Computed values

Formula, Symmetry, Case, Method, Result
Zr2S3Se, Pmn21, "sheet, 4 layers thick", HSE06+D3, mean NN distance 2.574 Å; distance between the outermost atomic planes 21.70 Å; mean spacing of neighbouring layers 6.217 Å
TiRhSi, Pnma, "(100) surface, 9.3 Å film", r2SCAN meta-GGA, mean NN distance 2.430 Å; z_max − z_min of the slab's atomic positions 8.250 Å; minimum nearest-neighbour distance 2.285 Å
Au2PdMg4 (0001), R-3m, 14.6-Å-thick slab, r2SCAN meta-GGA, mean NN distance 2.753 Å; z_max − z_min of the slab's atomic positions 12.79 Å; minimum nearest-neighbour distance 2.747 Å
Al5NiCo2Ir2 (110), P2/m, 7.9-Å-thick slab, r2SCAN meta-GGA, mean NN distance 2.422 Å; z_max − z_min of the slab's atomic positions 7.142 Å; minimum nearest-neighbour distance 2.314 Å
Zr7Hf2 (10-10), P-62m, 14.9-Å-thick slab, r2SCAN meta-GGA, mean NN distance 2.994 Å; z_max − z_min of the slab's atomic positions 12.55 Å; minimum nearest-neighbour distance 2.925 Å
Ru2PtAl3, P4/mmm, "(101) surface, 5.7 Å film", r2SCAN meta-GGA, mean NN distance 2.470 Å; z_max − z_min of the slab's atomic positions 4.544 Å; minimum nearest-neighbour distance 2.440 Å
Mn2Ni4Zn3, C2/m, "(110) surface, 9.9 Å film", DFT (PBEsol), mean NN distance 2.421 Å; z_max − z_min of the slab's atomic positions 8.798 Å; minimum nearest-neighbour distance 2.317 Å
TiLi2N2 (11-20), P-3m1, 6.1-Å-thick slab, HSE06 hybrid DFT, mean NN distance 1.933 Å; z_max − z_min of the slab's atomic positions 5.009 Å; minimum nearest-neighbour distance 1.872 Å
Zn5MgSe4Te2 (10-10), P31m, 6.2-Å-thick slab, HSE06 hybrid DFT, mean NN distance 2.458 Å; z_max − z_min of the slab's atomic positions 4.610 Å; minimum nearest-neighbour distance 2.380 Å
ScAgCuIn, F-43m, "(110) surface, 6.9 Å film", r2SCAN meta-GGA, mean NN distance 2.801 Å; z_max − z_min of the slab's atomic positions 4.945 Å; minimum nearest-neighbour distance 2.763 Å
V2Ti3C5 (010), C2/m, 8.4-Å-thick slab, r2SCAN meta-GGA, mean NN distance 2.054 Å; z_max − z_min of the slab's atomic positions 6.443 Å; minimum nearest-neighbour distance 1.934 Å
GaSc5Te4 (110), I4/m, 12.9-Å-thick slab, r2SCAN meta-GGA, mean NN distance 2.769 Å; z_max − z_min of the slab's atomic positions 12.02 Å; minimum nearest-neighbour distance 2.588 Å
Sr2ZnPBi (010), P21/m, 8.9-Å-thick slab, HSE06 hybrid DFT, mean NN distance 2.598 Å; z_max − z_min of the slab's atomic positions 7.020 Å; minimum nearest-neighbour distance 2.176 Å
NbRh2Al3, -, "(110) film, about 8 Å thick (on the ordered crystal's own axes), with Cu for the outermost Al", DFT (PBEsol), mean NN distance 2.513 Å; distance between the outermost atomic planes 6.280 Å; nearest-neighbour separation between a substitutional atom and the host film 2.551 Å
SnGa2Te (110), I-42d, 8.7-Å-thick slab, r2SCAN meta-GGA, mean NN distance 2.659 Å; z_max − z_min of the slab's atomic positions 7.552 Å; minimum nearest-neighbour distance 2.611 Å
Sn4Au3, -, "(100) film, thickness: approx. 8 Å, indexing: ordered cell, substitution: Bi for outermost Sn", DFT (PBEsol), mean NN distance 2.778 Å; distance between the outermost atomic planes 6.725 Å; nearest-neighbour separation between a substitutional atom and the host film 2.861 Å
Ti2Ge, -, "(10-10) film, thickness ≈ 12 Å, Zr substituted for the outermost Ti", DFT (PBEsol), mean NN distance 2.601 Å; distance between the outermost atomic planes 10.64 Å; nearest-neighbour separation between a substitutional atom and the host film 2.652 Å
KAgInCl6, C2, "(100) surface, 10.4 Å film", r2SCAN meta-GGA, mean NN distance 2.503 Å; z_max − z_min of the slab's atomic positions 9.719 Å; minimum nearest-neighbour distance 2.356 Å
VCs3O2S2 (100), Imm2, 16.3-Å-thick slab, DFT (PBEsol), mean NN distance 2.251 Å; z_max − z_min of the slab's atomic positions 14.06 Å; minimum nearest-neighbour distance 1.661 Å
IrY3O (100), Cmcm, 3.7-Å-thick slab, r2SCAN meta-GGA, mean NN distance 2.384 Å; z_max − z_min of the slab's atomic positions 2.761 Å; minimum nearest-neighbour distance 2.238 Å
WV8 (101), I4/mmm, 5.7-Å-thick slab, r2SCAN meta-GGA, mean NN distance 2.454 Å; z_max − z_min of the slab's atomic positions 4.399 Å; minimum nearest-neighbour distance 2.434 Å
SnPb2STe2 (11-20), P-3m1, 4.4-Å-thick slab, r2SCAN meta-GGA, mean NN distance 2.827 Å; z_max − z_min of the slab's atomic positions 2.108 Å; minimum nearest-neighbour distance 2.723 Å
Zr8CN2 (010), C2/m, 7.7-Å-thick slab, r2SCAN meta-GGA, mean NN distance 2.168 Å; z_max − z_min of the slab's atomic positions 7.132 Å; minimum nearest-neighbour distance 2.129 Å
Cd4MgS2Te3 (11-20), R3m, 6.6-Å-thick slab, r2SCAN meta-GGA, mean NN distance 2.590 Å; z_max − z_min of the slab's atomic positions 5.124 Å; minimum nearest-neighbour distance 2.364 Å